First-principles data

According to hybrid DFT (HSE06), Al on Si's site with added H near the interface of nitrided SiO2 on the polar faces of 4H-SiC (0.5 Å into the 4H-SiC from interface 1, the Si face, (0001), of 4H-SiC against nitrided SiO2) (remark: one site in one model; a metastable level; this method missed its lab check) has a (-1/-2) charge transition level above the VBM of 4H-SiC of 1.73 eV.